Calculated properties

We ran RPBE//rev-vdW-DF2 on CH3CH2CHC(ads) → CH3CHCHC(ads) + H(ads) on CoSi2(110) with mixed Co/Si termination (remark: not checked against measurements) and found that its reaction energy E_rxn, non-interacting separate adsorbates is 0.62 eV.